Simulation summary

[r2SCAN + spin-orbit coupling] Be2(BO3)F (space group R-3c), electrons in the conduction band: thermopower S with 1e+18 carriers/cm³ at 900 K = -575 uV/K, thermopower S with 1e+19 carriers/cm³ at 900 K = -377 uV/K, thermopower S with 1e+20 carriers/cm³ at 900 K = -189 uV/K
[HSE06 + spin-orbit coupling] cubic perovskite CsYbF3, hole carriers (remark: The holes are so heavy that they may hop rather than move in bands, which the calculation assumes): thermopower S with 1e+18 carriers/cm³ at 900 K = -599 uV/K, thermopower S with 1e+20 carriers/cm³ at 900 K = 530 uV/K, thermopower S with 1e+21 carriers/cm³ at 900 K = 335 uV/K
[r2SCAN + spin-orbit coupling] CuAlSeS (space group Cc), hole carriers: thermopower S with 1e+18 carriers/cm³ at 900 K = 751 uV/K, thermopower S with 1e+19 carriers/cm³ at 900 K = 553 uV/K, thermopower S with 1e+20 carriers/cm³ at 900 K = 360 uV/K, thermopower S with 1e+21 carriers/cm³ at 900 K = 194 uV/K
[r2SCAN + spin-orbit coupling] BaGaNbO5 (space group C2/c), electrons: thermopower S with 1e+18 carriers/cm³ at 900 K = -763 uV/K, thermopower S with 1e+19 carriers/cm³ at 900 K = -565 uV/K, thermopower S with 1e+20 carriers/cm³ at 900 K = -368 uV/K, thermopower S with 1e+21 carriers/cm³ at 900 K = -183 uV/K
[HSE06 + spin-orbit coupling] cadmium hexafluorozirconate (CdZrF6) (space group Fm-3m), hole carriers: thermopower S with 1e+18 carriers/cm³ at 900 K = 832 uV/K, thermopower S with 1e+19 carriers/cm³ at 900 K = 633 uV/K, thermopower S with 1e+20 carriers/cm³ at 900 K = 434 uV/K, thermopower S with 1e+21 carriers/cm³ at 900 K = 235 uV/K
[r2SCAN + spin-orbit coupling] CaTi2O5 (space group Pmmn), electrons in the conduction band: thermopower S with 1e+18 carriers/cm³ at 900 K = -712 uV/K, thermopower S with 1e+19 carriers/cm³ at 900 K = -514 uV/K, thermopower S with 1e+20 carriers/cm³ at 900 K = -316 uV/K, thermopower S with 1e+21 carriers/cm³ at 900 K = -125 uV/K
[r2SCAN + spin-orbit coupling] Ga2SnTe (space group I-42d), hole carriers (remark: The undoped crystal's own electrons and holes change the coefficient by 10 μV/K or more up to 10¹⁹ per cm³ at 600 K and up to 10¹⁹ at 900 K, and the second set's often at heavier doping and lower temperature too. Those values, of which some even have their sign reversed, hang on the gap, and on giving electrons and holes the same relaxation time. r2SCAN usually makes a gap too narrow. HSE06 gives these bands a gap of 0.56 eV): thermopower S with 1e+18 carriers/cm³ at 900 K = -136 uV/K, thermopower S with 1e+19 carriers/cm³ at 900 K = 195 uV/K, thermopower S with 1e+20 carriers/cm³ at 900 K = 211 uV/K, thermopower S with 1e+21 carriers/cm³ at 900 K = 93 uV/K
[r2SCAN + spin-orbit coupling] In3AlP4 (space group P-43m), electrons in the conduction band: thermopower S with 1e+18 carriers/cm³ at 900 K = -441 uV/K, thermopower S with 1e+19 carriers/cm³ at 900 K = -261 uV/K, thermopower S with 1e+20 carriers/cm³ at 900 K = -182 uV/K